Calculations on a surface Rh atom (bonded to 9 Rh, and to C of the adsorbate; 0.1 Å above the adsorbate-free surface's top heavy atom; one of 4 alike) beside intact adsorbed hexafluorobutadiene on bare (111)-oriented rhodium surface (adsorption density 1.01 nm⁻²) with PBEsol ΔSCF on r²SCAN+rVV10 geometries (remark: its lab check passed, but had no case like this) yield an E_B(Rh 3d5/2) (E_F = 0, calibrated to one experimental line) of 307.12 eV and a Rh 3d5/2 BE shift from the substrate signal of -0.09 eV.